compound; symmetry; method; result
hexagonal As3 Au1 Ca2 Zn2; P63/mmc; r2SCAN meta-GGA; "ε″ (interband, 3 eV) 16; ε″ (interband, 5 eV) 8.5"
monoclinic La2 N1 Ni1 Sn1; P21/m; r2SCAN meta-GGA; "ε″ (interband, 0.5 eV) 23; ε″ (interband, 0.75 eV) 36; ε″ (interband, 1 eV) 20; ε″ (interband, 1.25 eV) 12; ε″ (interband, 1.5 eV) 10; ε″ (interband, 2 eV) 12"
tetragonal Cu1 In3 Pd4; P4/mmm; r2SCAN meta-GGA; "ε″ (interband, 0.5 eV) 26; ε″ (interband, 0.75 eV) 56; ε″ (interband, 1 eV) 19; ε″ (interband, 1.25 eV) 17; ε″ (interband, 1.5 eV) 12; ε″ (interband, 2 eV) 7.5"
tetragonal Pt9 Sc1 Y2; P4/mmm; r2SCAN meta-GGA; "ε″ (interband, 3 eV) 20; ε″ (interband, 5 eV) 11"